Simulation summary

[r2SCAN meta-GGA] PtZr2Si2 (space group #71): elastic Debye temperature = 449.3 K
[DFT (PBEsol)] WGaAlO6 (space group #163): elastic Debye temperature = 598.6 K
[HSE06 hybrid DFT] ZnMnF4 (space group #2) (remark: not the ground state): elastic Debye temperature = 382.4 K
[r2SCAN meta-GGA] AlKTe2 (space group #15): elastic Debye temperature = 138.8 K
[HSE06 hybrid DFT] TaInO4 (space group #63): elastic Debye temperature = 324.3 K
[r2SCAN+D3(BJ)] HfAg2Cl6 (space group #148): elastic Debye temperature = 150.0 K
[r2SCAN meta-GGA] BaCa3Mg4Bi4H4 (space group I4mm): elastic Debye temperature = 240.6 K
[DFT (PBEsol)] WMnSr2O6 (space group #14) (remark: not the ground state): elastic Debye temperature = 402.1 K
[DFT (PBEsol)] MnNi3La2Ge4 (space group #115): elastic Debye temperature = 337.4 K
[rev-vdW-DF2] Sr2AsI (space group #166): elastic Debye temperature = 206.4 K
[DFT (PBEsol)] K2ZnSe2 (space group Ibam): elastic Debye temperature = 191.5 K
[r2SCAN meta-GGA] Mg3RuPd2InPb2 (space group Amm2): elastic Debye temperature = 216.4 K
[DFT (PBEsol)] GdCa3NP2 (space group #71): elastic Debye temperature = 416.4 K
[DFT (PBEsol)] NiCs2IClBr2 (space group #6): elastic Debye temperature = 119.6 K
[r2SCAN meta-GGA] PbZr2La (space group #63): elastic Debye temperature = 222.0 K
[DFT (PBEsol)] RhKS2 (space group #160): elastic Debye temperature = 355.4 K
[DFT (PBEsol)] MoNiH6 (space group #166): elastic Debye temperature = 548.8 K
[r2SCAN meta-GGA] MgMnRhPt (space group F-43m): elastic Debye temperature = 359.5 K
[DFT (PBEsol)] AlScMgTe4 (space group #82): elastic Debye temperature = 155.2 K
[r2SCAN meta-GGA] Al6RuRh5 (space group #65): elastic Debye temperature = 555.5 K
[DFT (PBEsol)] HgCs (space group #2): elastic Debye temperature = 66.36 K
[DFT (PBEsol)] AlB2-type WB2 (space group P6/mmm): elastic Debye temperature = 572.5 K
[r2SCAN meta-GGA] MnFe2 (space group #63): elastic Debye temperature = 651.8 K
[SOGGA] ZnSiO3 (space group Amm2), on the lattice of ZnGeO3: elastic Debye temperature = 466.3 K